We ran PET-OMat-S (machine-learned potential) on TaTiSi4 (#22) and found that its volume is 14.4 Å³ per atom.
We ran r2SCAN on the (110) surface of PdSn4 (Ccce) (5.6 Å film) and found that its density of states within about 0.2 eV of the Fermi level is 0.362 states/eV per atom.
When the (110) face of Heusler MgNi2Sn (8.7 Å film) is calculated with PBE, the density of states within about 0.2 eV of the Fermi level is 0.580 states/eV per atom.
We ran r2SCAN on sodium-site barium (Ba_{Na}) (11-fold site) in Na5Cd2As3 (#139) (20% Ba) and found that its density of states within about 0.4 eV of the Fermi level is 0.265 states/eV per atom.
We ran PBE on a neutral aluminum-on-phosphorus antisite (Al_{P}) in AlIn3P4 (#215) (32-atom cell) (remark: doubtful: the moment doesn't fit the electron count, so bands are partly filled on this k-mesh) and found that its net spin moment of the cell is 0.889 μB and its largest spin moment on one atom is 0.073 μB.
When a neutral vacant nitrogen site (Va_{N}) (next to 3 Si) in Ge3Si3N8 (#174) (28-atom cell) is calculated with PBE, the largest spin moment on one atom is 0.047 μB.
We ran PBEsol on titanium-site zirconium (Zr_{Ti}) (3-fold site) in Ti3C2Ge (#194) (16.7% Zr) and found that its density of states within about 0.4 eV of the Fermi level is 0.299 states/eV per atom.
When the (10-10) face of ZrTa2C3 (#164) (5.5 Å film) is calculated with PBEsol, the work function is 4.58 eV.
When the (010) face of TaW (#65) (6.9 Å film) is calculated with RPBE, the density of states within about 0.2 eV of the Fermi level is 0.959 states/eV per atom.
When indium antimonide is calculated with r2SCAN, the lattice constant a is 6.556 Å, the density is 5.578 g/cm³, the mean distance to the nearest neighbour is 2.839 Å and the shortest distance between two atoms is 2.839 Å. In the lab, it shows a = 6.48 Å (cubic) and a density of 5.77 g/cm³ (300 K).
We ran MACE-MPA-0 (machine-learned potential) on the (110) face of Ta2WRu (#123) (6.7 Å film) and found that its surface energy is 2.67 J/m².
When a (001) film of NiCu4 (about 11 Å thick ({311} on the underlying cubic axes), with Al for the outermost Cu) is calculated with PBE, the density of states within about 0.2 eV of the Fermi level is 0.440 states/eV per atom.